Computed values

[r2SCAN + spin-orbit coupling] monoclinic B2TeO5 [C2/c]: valence spin splitting = 0.00 meV, valence spin splitting coefficient α = 0.00 eV Å, conduction spin splitting = 0.00 meV, conduction spin splitting coefficient α = 0.00 eV Å
[r2SCAN + spin-orbit coupling] Ba2PaN3 [C2/m]: valence spin splitting = 0.00 meV, valence spin splitting coefficient α = 0.00 eV Å, conduction spin splitting = 0.00 meV, conduction spin splitting coefficient α = 0.00 eV Å
[r2SCAN + spin-orbit coupling] rhombohedral BiAgLi2F6 [R3]: valence spin splitting = 42 meV, valence spin splitting coefficient α = 0.14 eV Å, conduction spin splitting = 37 meV, conduction spin splitting coefficient α = 0.25 eV Å
[r2SCAN + spin-orbit coupling] monoclinic C2H3N5O2 [P21/c]: valence spin splitting = 0.00 meV, valence spin splitting coefficient α = 0.00 eV Å, conduction spin splitting = 0.00 meV, conduction spin splitting coefficient α = 0.00 eV Å